Simulation summary

At the DFT-PBE level, Lu<sub>2</sub>Si<sub>2</sub>O<sub>7</sub> [No. 12] (on the lattice of Sc2Si2O7) (remark: doubtful) shows a hole mass (harmonic mean over directions) of 1.766 m_e. At the DFT-PBE level, Ge<sub>5</sub>SiN<sub>8</sub> [No. 6] (at 10 GPa) (remark: doubtful) shows a hole mass (harmonic mean over directions) of 6.413 m_e. At the DFT-PBE level, Sn3N4 [I-43d] (remark: doubtful: the gap is so narrow that the bands may be inverted) shows a hole mass (harmonic mean over directions) of 2.087 m_e. According to DFT (LDA), Cs3TaNb2O9 (cesium tantalum niobium oxide) [P4mm] has a hole mass (harmonic mean over directions) of 1.548 m_e. At the DFT-r2SCAN level, K2CaC2O6 [R-3m] (+1.5% biaxial strain in the (0001) plane) shows a hole mass (harmonic mean over directions) of 2.402 m_e, an energy relative to the unstrained cell of 2.408 meV/atom and a mean in-plane stress, positive in tension of 1.907 GPa. At the mBJ level, CaRb<sub>2</sub>H<sub>4</sub> [No. 139] (-2% biaxial strain in the (110) plane) shows a hole mass (harmonic mean over directions) of 2.886 m_e. According to DFT-PBEsol, La<sub>2</sub>GeSiO<sub>7</sub> [No. 8] has a hole mass (harmonic mean over directions) of 1.493 m_e, a shear modulus (Hill average) of 27.91 GPa, a Young's modulus (Hill average) of 77.06 GPa, a Poisson's ratio (Hill average) of 0.381 and a longitudinal speed of sound in a polycrystal of 5.434 km/s. At the DFT-PBE level, AlGaScN<sub>3</sub> [No. 156] shows a hole mass (harmonic mean over directions) of 0.677 m_e.